Computed values

Rb3MoN3 (Cmcm) by r2SCAN meta-GGA → heat of formation -0.04 eV/atom
Pt3CuGa8 (Pm-3m) by r2SCAN, from the optical spectrum → plasma frequency of the Drude term 7.38 eV
SrCd2Ga2 (I4/mmm) by r2SCAN meta-GGA → mass per unit volume 6.42 g/cm³, formation energy with respect to competing phases -17 meV/atom, atomisation energy per atom 2.33 eV/atom, DOS(E_F) 0.32 per eV per atom
Tl2Mn2ThSe5 (C2/m) by r2SCAN meta-GGA → atomic volume 29.2 Å³/atom